Calculated properties

According to r²SCAN, Ag₂Au₉Zn₄ (P3̄m1) has an ε2 at 0.5 eV excluding the intraband (Drude) term of 96, an ε2 at 0.75 eV excluding the intraband (Drude) term of 48, an ε2 at 1 eV excluding the intraband (Drude) term of 26, an ε2 at 1.25 eV excluding the intraband (Drude) term of 17, an ε2 at 1.5 eV excluding the intraband (Drude) term of 16 and an ε2 at 2 eV excluding the intraband (Drude) term of 8.2. According to r²SCAN, LaCu₄Si₃ (P4/mmm) has an ε2 at 3 eV excluding the intraband (Drude) term of 14 and an ε2 at 5 eV excluding the intraband (Drude) term of 8.1. According to r²SCAN, Ca₂Ni₂Zn (C2/c) has an ε2 at 3 eV excluding the intraband (Drude) term of 8.5 and an ε2 at 5 eV excluding the intraband (Drude) term of 2.9. According to r²SCAN, Ni₃Rh₄Si (I4/mmm) has an ε2 at 0.5 eV excluding the intraband (Drude) term of 93, an ε2 at 0.75 eV excluding the intraband (Drude) term of 80, an ε2 at 1 eV excluding the intraband (Drude) term of 73, an ε2 at 1.25 eV excluding the intraband (Drude) term of 53, an ε2 at 1.5 eV excluding the intraband (Drude) term of 34 and an ε2 at 2 eV excluding the intraband (Drude) term of 26.